crystal, space group, case, theory, remark, result
filled skutterudite Co₄KSb₁₂, -, -, r2SCAN meta-GGA, -, largest local moment 0.35 μ_B; saturation magnetisation μ_0M_s 0.03 T; absolute spin polarisation at the Fermi level 100 %; energy change from FM to the most stable non-FM ordering 13 meV per magnetic atom
NaAg3O2, Ibam, -, "r²SCAN, harmonic", -, max. phonon freq. (r2SCAN) 544 cm^-1; softest cell-doubling zone-boundary phonon in r2SCAN (imaginary frequencies given as negative) 29 cm^-1; r2SCAN first phonon gap ω_top/ω_bottom (no gap = 1) 1.09; one-dimensional root-mean-square displacement of silver at 0 K from r2SCAN 0.0466 Å; r2SCAN Ag-projected mean phonon frequency ⟨ω⟩ 105 cm^-1; silver mean force constant ⟨F⟩ calculated with r2SCAN 126 N/m
beta-CuNa₂O₇P₂, -, -, r²SCAN+U, -, G 27 GPa; E-modulus 69 GPa
PdAu4In2, I4/mmm, -, r2SCAN meta-GGA, -, rms Fermi velocity 10.57 10⁵ m/s; plasma frequency along the a axis 7.59 eV; plasma frequency ωp along b 7.59 eV; c-axis plasma energy ħω_p 4.37 eV
AlBiCl₄Te, I4̄, (0 0 1) surface, r²SCAN+rVV10, -, ionisation energy 6.75 eV
AsS2, P21, -, Boltzmann equation in r²SCAN+rVV10, -, "relative coherence contribution to the lattice thermal conductivity at 300 K (BTE, r2SCAN) 6.00 %; κL,max/κL,min at 300 K (r2SCAN, BTE) 1.96; r2SCAN BTE phonon thermal conductivity κph in the direction of poorest heat conduction at 300 K 1.21 W m⁻¹ K⁻¹; mean phonon Γ/ω at 300 K (r2SCAN BTE) 1.60 %; r2SCAN BTE lattice thermal conductivity at 300 K, averaged over x, y and z 1.69 W m⁻¹ K⁻¹"
BaFeKNa₂O₁₈Si₄Ti₃, P1, -, r²SCAN+U, -, wavenumber of the lowest optical phonon at the Γ point 83 cm^-1
Li2In5, P4/mbm, -, "phonons alone in r²SCAN, at 300 K", -, electron MFP at 300 K from r²SCAN 6.2 nm
PbAl2O(BO3)2, R32, -, r2SCAN meta-GGA, -, magnetic moment 0.00 μB/atom
CuTaO3, C2/m, -, r²SCAN+U, -, volumetric mass density 7.06 g/cm3; decomposition energy ΔEd (compound minus competing phases) 29 meV per atom
β-Fe₂Mo₃O₁₂, -, -, "r²SCAN+U, with HSE06's ε∞", -, highest zone-centre vibrational frequency including the LO shift 1004 cm^-1; static birefringence 0.142
Pd3Te2, Cmcm, -, r²SCAN+rVV10, -, magnetic moment 0.00 μB/atom
Sc4SeS5, C2/m, -, r2SCAN meta-GGA, -, maximum directional lattice thermal conductivity at 300 K from the Boltzmann transport equation with r2SCAN 8.29 W m⁻¹ K⁻¹
SbTeTh, P4/nmm, -, linear response in r²SCAN, -, EPC constant λ calculated with r2SCAN 0.38
Be₂CdHgS₄, I4̄2m, -, r²SCAN+rVV10, -, atomic volume 19.2 Å³/atom
CaBe2As2, P-3m1, -, r2SCAN meta-GGA, -, formation energy -0.76 eV per atom
La₂MgO₆Zr, P2₁/c, -, HSE06 hybrid DFT, -, computed minimum direct band gap 5.95 eV
C₂GaNb₃, P6₃/mmc, -, r2SCAN meta-GGA, -, bandwidth of hyperbolic dispersion 0.00 eV; chroma C* 7; L* colour parameter 82.2; a* -1; b* 7; lowest of the three principal plasma energies 1.99 eV
Ni₁₅O₂₄Ti₄, P3̄m1, -, Boltzmann equation in r²SCAN+U, without scattering by spins, ratio of maximum to minimum directional lattice thermal conductivity at 300 K from the Boltzmann transport equation with r2SCAN+U 1.08; smallest principal value of the lattice thermal conductivity tensor at 300 K from the Boltzmann transport equation with r²SCAN+U 14.69 W m⁻¹ K⁻¹; average lattice thermal conductivity at 300 K (r2SCAN+U) 15.4 W m⁻¹ K⁻¹
CsTe4Se2, P1, -, "derived from AMSET without the carriers' screening of phonons (r²SCAN's bands fitted to HSE06's, with spin-orbit coupling), and from the phonons' Boltzmann equation (r²SCAN+rVV10)", -, "ZT_max (p-type, T = 600 K, κph scaled from 300 K) 0.375"
CuInSeS, Cc, temperature: 300, HSE06 hybrid DFT, -, "lattice thermal conductivity along the c axis at 300 K (BTE, HSE06) 6.17 W m⁻¹ K⁻¹"
FeLa₃MnS₇, P6₃, -, r2SCAN meta-GGA, -, atomic volume 22.9 Å³/atom
MgPSbSi, I2₁2₁2₁, -, r2SCAN meta-GGA, -, maximum directional lattice thermal conductivity at 300 K from the Boltzmann transport equation with r2SCAN 11.12 W m⁻¹ K⁻¹
Mg₃O₄Zn, Pm3̄m, "light: 220, lifetime: 1, gap: HSE06, bands: semilocal", AMSET (on r²SCAN's bands), -, electron mobility μn in the solar cell 247.5 cm²/Vs; hole mobility in the cell 50.0 cm²/Vs
KAlTe2, I4/mcm, -, r2SCAN meta-GGA, -, magnetic moment 0.00 μB/atom
GeLi₂O₄Zn, Pc, -, "r²SCANh, of the electrons alone, at long wavelengths", -, optical birefringence 0.026; refractive index 1.728
N₄ScTi₃, Cmmm, -, r2SCAN meta-GGA, -, atomic volume 9.9 Å³/atom
BaZnSn, P63/mmc, -, r2SCAN meta-GGA, -, K0 40 GPa
Sr3AsP2, P-62m, -, r2SCAN meta-GGA, -, maximum directional lattice thermal conductivity at 300 K from the Boltzmann transport equation with r2SCAN 3.80 W m⁻¹ K⁻¹
Ni₂O₉V₄, Cc, -, HSE06 hybrid DFT, -, clamped-ion dielectric permittivity ε(∞) 6.09; wavenumber of the lowest optical phonon at the Γ point 105 cm^-1; highest zone-centre vibrational frequency including the LO shift 835 cm^-1; largest principal value of Z*(V) 6.60 e; maximum refractive index n over all polarization directions 2.52
Ca₂O₈Sn₃, C2/m, ISPIN = 1, r²SCAN+rVV10, -, atomic volume 13.7 Å³/atom
SbSc₂Se, Pmmn, (1 0 1) surface, r2SCAN meta-GGA, -, electron work function 4.22 eV